Crystal  Space group  System  Theory  Result
CuRuO₂  P2₁/m  -  r2SCAN+U  E_form -0.86 eV per atom
PtGe₄As₂  Pnma  spin-restricted  r²SCAN  ρ_calc 7.14 g/cm³; E_coh 3.86 eV per atom; Fermi-level density of states 0.382 per eV per atom